baddeleyite-type hafnia, W–La defect pair (WHf–LaHf), charge -1, spin 1, about C1 symmetry, nucleus: Hf with 7 O at 2.05 to 2.26 Å, 3.4 Å from the atom with the most spin by r2SCAN on HSE06 geometries → Voronoi spin population of the atom 0.006 electrons
4H-silicon carbide, Ag interstitial defect (Ag(i)), 4H polytype, charge 0, spin 1/2, about Cs symmetry, nucleus: Si with 3 C at 1.79 to 1.96 Å, 1 Ag at 2.15 Å and 3 Si at 2.44 to 2.55 Å, with the most spin by DFT-HSE06 (remark: this charge is never the stable one) → Voronoi spin population of the atom 0.332 electrons, spin-up minus spin-down s occupation in the atom's PAW sphere 0.044 electrons, PAW-sphere p spin population of the atom 0.131 electrons, integrated d spin density inside the atomic PAW sphere 0.016 electrons